{"compound": "Cd1 Mg1 O2", "space_group": "R-3m", "method": "HSE03", "theoretical E_g [eV]": 2.68}
{"compound": "Hg1 S1 Te1 Zn1", "space_group": "R3m", "method": "r2SCAN+D4", "remark": "doubtful: the gap is so narrow that the bands may be crossed or inverted", "theoretical E_g [eV]": 0.07}
{"compound": "Br6 Cr1 Fe1", "space_group": "R3", "system": "two-dimensional crystal, 2 layers", "method": "DFT (LDA)", "remark": "not the ground state; doubtful: the gap is so narrow that the bands may be crossed or inverted", "theoretical E_g [eV]": 0.02}
{"compound": "Al1 As1 In2 P2", "space_group": "P3m1", "system": "(11-20) surface plane, 8.2 Å film", "method": "HSEsol", "theoretical E_g [eV]": 1.85}